Calculated properties

crystal  system  theory  remark  result
reaction MoCp(CO)2(NO)* → MoCp(CO)2* + NO* on Mo(110) precovered with 11.4 O per nm²  A = 1.75 nm²  RPBE//rev-vdW-DF2  the layer has a lower arrangement that the search missed; the layer rearranges into a higher form than its reference, and a lower one may exist  energy of the transition state relative to the gas-phase reactant 0.66 eV; energy of the transition state less that on the clean surface, both relative to the gas 3.62 eV
elementary step CH3CH2OH* → CH2CH2OH* + H* on F-covered Rh(111) with 9.9 preadsorbed F atoms per nm²  A = 1.01 nm²  r2SCAN+rVV10//rev-vdW-DF2  the same calculation in rev-vdW-DF2 missed its lab check on clean surfaces' barriers; any barrier to entering the layer is left out; the slab's lower magnetic state isn't used  energy of the transition state relative to the gas-phase reactant -1.09 eV
the reaction SiCl4* → SiCl3* + Cl* on Si-terminated C54-TiSi2(111) precovered with 13.2 F per nm²  1.36 nm² cell  rev-vdW-DF2  this method missed its lab check on clean surfaces' barriers; the layer has a lower arrangement that the search missed; the barrier may be too high, as the path starts above the reactants' lowest state; the surface itself rearranges; counts from the reactant's rearranged layer; the top may be too high, as its layer is in a higher form than the reactant's; the search may have missed a lower arrangement of the layer; may include a further rebuilding of the surface; the layer is metastable  energy of the transition state relative to the gas-phase reactant 2.47 eV; energy of the transition state less that on the clean surface, both relative to the gas 2.25 eV
the reaction Ru(dmbd)(CO)3* → Ru(dmbd)(CO)2* + CO* on Al-terminated RuAl(100) precovered with 22.3 Ru per nm²  1.61 nm² cell, dmbd: 2,3-dimethylbutadiene  rev-vdW-DF2  this method missed its lab check on clean surfaces' barriers; the search may have missed a lower arrangement of the layer  energy of the transition state relative to the gas-phase reactant -5.24 eV
reaction Ir(acac)(CO)2* → Ir(CO)2* + acac* on Ir(211) precovered with 1.6 acac per nm²  1.82 nm² cell, acac: acetylacetonate  RPBE//rev-vdW-DF2  the layer has a lower arrangement that the search missed; the barrier may be too high, as the path starts above the reactants' lowest state; the layer rearranges into a higher form than its reference, and a lower one may exist; the search may have missed a lower arrangement of the layer  energy of the transition state relative to the gas-phase reactant 0.08 eV; energy of the transition state less that on the clean surface, both relative to the gas 2.13 eV
dissociation of adsorbed N2H4 into 2 adsorbed NH2 on Ru(10-15) at an O precoverage of 8.9 nm⁻²  A = 1.35 nm²  rev-vdW-DF2  this method missed its lab check on clean surfaces' barriers; the layer rearranges into a higher form than its reference, and a lower one may exist; the search may have missed a lower arrangement of the layer; any barrier to entering the layer is left out  energy of the transition state relative to the gas-phase reactant -1.27 eV
SiH3Cl(ads) → SiH3(ads) + Cl(ads) on MoSi2(112) (tetragonal, Si termination, Br precoverage 6.5 nm⁻²)  A = 1.24 nm²  r2SCAN+rVV10//rev-vdW-DF2  the same calculation in rev-vdW-DF2 missed its lab check on clean surfaces' barriers; the layer has a lower arrangement that the search missed; the barrier may be too high, as the path starts above the reactants' lowest state; the surface itself rearranges; the layer rearranges into a higher form than its reference, and a lower one may exist  energy of the transition state relative to the gas-phase reactant 1.83 eV; energy of the transition state less that on the clean surface, both relative to the gas 1.77 eV
reaction SiH2I2* → SiHI2* + H* on Si-terminated MnP-type RhSi(011) (axes b < a < c) precovered with 4.4 CH2CHCH2 per nm²  A = 1.58 nm²  RPBE//rev-vdW-DF2  the barrier may be too low, as DFT didn't follow the whole path  energy of the transition state relative to the gas-phase reactant 2.48 eV